K2VCl3F in Immm, (010) surface, 7.3 Å film / LDA+U (remark: not the ground state) / magnetic moment 0.43 μB/atom
Cs2NaTiCl6 in Fm-3m, (110) surface, 14.6 Å film / r²SCAN / magnetic moment 0.10 μB/atom